With HISS, we obtain for a Ge vacancy near the interface of SiO2 on Si0.5Ge0.5(001) strained to Si (2.1 Å into the Si0.5Ge0.5 from interface 1, at a site bonded to 2 Ge + 2 Si) (remark: one site in one model; the defect moves or rebonds away from this site; includes a wider rearrangement of the stack; the carrier is trapped on other atoms nearby; its rebonding leaves an atom further out short of a bond; the same calculation in HSE06 missed its lab check) an ε(0/-1) − E_VBM, Si₀.₅Ge₀.₅ of 0.64 eV.